compound  space group  system  method  remark  result
tetragonal Bi2O2ClBr  P4mm  substitutional lead on the bismuth site (Pb_Bi) (site 2 of 2), 1 in 8  rev-vdW-DF2  -  net spin magnetic moment per cell 0.947 Bohr magnetons; maximum site-projected spin moment 0.170 Bohr magnetons
anatase TiO2  I41/amd  Y substituting for Ti, 1 in 18  BEEF-vdW  -  net spin magnetic moment per cell 0.999 Bohr magnetons; maximum site-projected spin moment 0.156 Bohr magnetons
trigonal Al5Ga2InN8  P3m1  neutral aluminum vacancy (V_Al) (site 5 of 5), 64-atom cell  PBEsol  doubtful: the moment doesn't fit the electron count, so bands are partly filled on this k-mesh  net spin magnetic moment per cell 2 Bohr magnetons; maximum site-projected spin moment 0.438 Bohr magnetons
monoclinic Al3Ga3ScN7  Cm  substitutional sulfur on the nitrogen site (S_N) (site 3 of 7), 1 in 21  PBEsol  doubtful: the moment doesn't fit the electron count, so bands are partly filled on this k-mesh  net spin magnetic moment per cell 0.889 Bohr magnetons; maximum site-projected spin moment 0.074 Bohr magnetons
CdZnSiO4  Cm  Au substituting for Zn (3-fold site), 1 in 4  r²SCAN+D3(BJ)-ATM  -  net spin magnetic moment per cell 1 Bohr magnetons; maximum site-projected spin moment 0.372 Bohr magnetons
monoclinic CoYF5  C2/c  neutral cobalt on the yttrium site (Co_Y), 28-atom cell  LDA  -  net spin magnetic moment per cell 16 Bohr magnetons; maximum site-projected spin moment 2.778 Bohr magnetons
2H beta-gallium monoselenide  -  substitutional bismuth on the selenium site (Bi_Se), 1 in 16  r²SCAN+D3(BJ)  doubtful  net spin magnetic moment per cell 0.423 Bohr magnetons; maximum site-projected spin moment 0.095 Bohr magnetons
cubic CuNiCoSi  F-43m  substitutional iridium on the cobalt site (Ir_Co), 1 in 8  HISS  doubtful  net spin magnetic moment per cell 11.93 Bohr magnetons; maximum site-projected spin moment 1.786 Bohr magnetons
triclinic BiSrAsO5  P-1  substitutional nitrogen on the oxygen site (N_O) (site 5 of 5), 1 in 30  r2SCAN  -  net spin magnetic moment per cell 1 Bohr magnetons; maximum site-projected spin moment 0.532 Bohr magnetons
delafossite CuLaO2  R-3m  substitutional chromium on the copper site (Cr_Cu), 1 in 8  r²SCAN+rVV10  -  net spin magnetic moment per cell 5 Bohr magnetons
trigonal VHfS4  P-3m1  substitutional indium on the vanadium site (In_V), 1 in 6  HSE06+D3(BJ)  -  net spin magnetic moment per cell 4.009 Bohr magnetons; maximum site-projected spin moment 1.353 Bohr magnetons
monoclinic Ti2Al2GeO9  C2/m  neutral lithium interstitial (Li_i), 56-atom cell  PBEsol  doubtful: the cell isn't fully relaxed  net spin magnetic moment per cell 1 Bohr magnetons; maximum site-projected spin moment 0.212 Bohr magnetons
rhombohedral AlGa4In3N8  R3m  substitutional mercury on the indium site (Hg_In) (site 2 of 3), 1 in 9  r²SCAN+rVV10  doubtful  net spin magnetic moment per cell 0.120 Bohr magnetons; maximum site-projected spin moment 0.042 Bohr magnetons
rhombohedral BiMgO3  R3  substitutional lead on the bismuth site (Pb_Bi) (site 1 of 2), 25% Pb  SCAN+rVV10  -  net spin magnetic moment per cell 0.999 Bohr magnetons; maximum site-projected spin moment 0.176 Bohr magnetons
monoclinic Ni3Se4O10Cl2  C2/m  substitutional antimony on the selenium site (Sb_Se), 1 in 8  r2SCAN  not the ground state  net spin magnetic moment per cell 11 Bohr magnetons; maximum site-projected spin moment 1.673 Bohr magnetons
orthorhombic ScLa3O6  Amm2  substitutional chlorine on the oxygen site (Cl_O) (next to 2 Sc), 1 in 18  DSH  -  net spin magnetic moment per cell 1 Bohr magnetons; maximum site-projected spin moment 0.142 Bohr magnetons